Computed values

According to r2SCAN, CsKSe6At2 (R3) has an electron effective mass of 0.61 m_0.

At the WC level, monoclinic TiMoGe4 (C2/m) (at the lattice parameters of VMoGe4) shows a near-Fermi-level density of states (DOS, window half-width ≈ 0.2 eV) of 0.350 states/eV per atom.